Calculated properties

crystal; symmetry; case; method; result
Y₂NiBe₂Si; Pmm2; spin-orbit: if heavy; r2SCAN; "electron-phonon-coupling-weighted log-average phonon energy 21.4 meV; London magnetic penetration depth of the defect-free crystal (r2SCAN plus any SOC correction) 60 nm; intrinsic coherence length ξ0 (r²SCAN, SOC-corrected where applicable) 492 nm; λ⟨ω²⟩ (r2SCAN, with any SOC correction) 396 meV²"
Ti8C5; R-3m; -; r2SCAN; "electron-phonon-coupling-weighted log-average phonon energy 38.9 meV; λ⟨ω²⟩ (r2SCAN) 399 meV²"
SrCa3Al4Si4; P-6m2; -; PBEsol; "electron-phonon-coupling-weighted log-average phonon energy 7.5 meV; clean-limit London penetration depth 78 nm; ξ0 (clean limit) 33 nm; spread of SC gap Δ(k) over the FS 76 %; electron–phonon coupling constant times mean square phonon energy 235 meV²"
LiSc2O3; P-3m1; -; PBEsol; "electron-phonon-coupling-weighted log-average phonon energy 21.3 meV; clean-limit London penetration depth 75 nm; ξ0 (clean limit) 22 nm; spread of SC gap Δ(k) over the FS 54 %; electron–phonon coupling constant times mean square phonon energy 806 meV²"
Zr4Pd5Sb5; I-4; -; PBEsol; "electron-phonon-coupling-weighted log-average phonon energy 15.4 meV; electron–phonon coupling constant times mean square phonon energy 74 meV²"
Th₂CN; R-3m; -; PBEsol; "electron-phonon-coupling-weighted log-average phonon energy 26.4 meV; clean-limit London penetration depth 51 nm; ξ0 (clean limit) 302 nm; spread of SC gap Δ(k) over the FS 39 %; electron–phonon coupling constant times mean square phonon energy 505 meV²"
Th₂NiC₂; I4/mmm; -; PBEsol; "electron-phonon-coupling-weighted log-average phonon energy 28.5 meV; electron–phonon coupling constant times mean square phonon energy 367 meV²"
NiRuBe2; Fm-3m; spin-orbit: if heavy; r2SCAN; "electron-phonon-coupling-weighted log-average phonon energy 20.0 meV; London magnetic penetration depth of the defect-free crystal (r2SCAN plus any SOC correction) 32 nm; intrinsic coherence length ξ0 (r²SCAN, SOC-corrected where applicable) 466 nm; r2SCAN pairing gap variation over the Fermi surface, with spin-orbit correction if any 74 %; λ⟨ω²⟩ (r2SCAN, with any SOC correction) 437 meV²"
NbAl₅; P-62c; -; PBEsol; "electron-phonon-coupling-weighted log-average phonon energy 21.2 meV; clean-limit London penetration depth 77 nm; ξ0 (clean limit) 36 nm; spread of SC gap Δ(k) over the FS 26 %; electron–phonon coupling constant times mean square phonon energy 485 meV²"
Ti₅C₄O; I4/m; spin-orbit: if heavy; r2SCAN; "electron-phonon-coupling-weighted log-average phonon energy 44.4 meV; London magnetic penetration depth of the defect-free crystal (r2SCAN plus any SOC correction) 49 nm; intrinsic coherence length ξ0 (r²SCAN, SOC-corrected where applicable) 2719 nm; λ⟨ω²⟩ (r2SCAN, with any SOC correction) 991 meV²"
Ra₃ThHg₄; P4/mmm; -; PBEsol; "electron-phonon-coupling-weighted log-average phonon energy 5.2 meV; clean-limit London penetration depth 64 nm; ξ0 (clean limit) 1529 nm; electron–phonon coupling constant times mean square phonon energy 19 meV²"
AgGa₃; Pmm2; spin-orbit: if heavy; r2SCAN; "electron-phonon-coupling-weighted log-average phonon energy 8.0 meV; London magnetic penetration depth of the defect-free crystal (r2SCAN plus any SOC correction) 33 nm; intrinsic coherence length ξ0 (r²SCAN, SOC-corrected where applicable) 203 nm; r2SCAN pairing gap variation over the Fermi surface, with spin-orbit correction if any 41 %; λ⟨ω²⟩ (r2SCAN, with any SOC correction) 105 meV²"
LiNi₂H₄; Cmcm; spin-orbit: if heavy; r2SCAN; "electron-phonon-coupling-weighted log-average phonon energy 55.7 meV; λ⟨ω²⟩ (r2SCAN, with any SOC correction) 2369 meV²"
Ni₂Be₆Si; I4₁/amd; -; r2SCAN; "electron-phonon-coupling-weighted log-average phonon energy 39.9 meV; λ⟨ω²⟩ (r2SCAN) 399 meV²"
NbBe₂C₂; P6₃/mmc; spin-orbit: if heavy; r2SCAN; "electron-phonon-coupling-weighted log-average phonon energy 27.9 meV; London magnetic penetration depth of the defect-free crystal (r2SCAN plus any SOC correction) 78 nm; intrinsic coherence length ξ0 (r²SCAN, SOC-corrected where applicable) 7 nm; r2SCAN pairing gap variation over the Fermi surface, with spin-orbit correction if any 40 %; λ⟨ω²⟩ (r2SCAN, with any SOC correction) 1863 meV²"
LiNi4H5; I4/m; spin-orbit: if heavy; r2SCAN; "electron-phonon-coupling-weighted log-average phonon energy 42.1 meV; London magnetic penetration depth of the defect-free crystal (r2SCAN plus any SOC correction) 55 nm; intrinsic coherence length ξ0 (r²SCAN, SOC-corrected where applicable) 170 nm; r2SCAN pairing gap variation over the Fermi surface, with spin-orbit correction if any 63 %; λ⟨ω²⟩ (r2SCAN, with any SOC correction) 2060 meV²"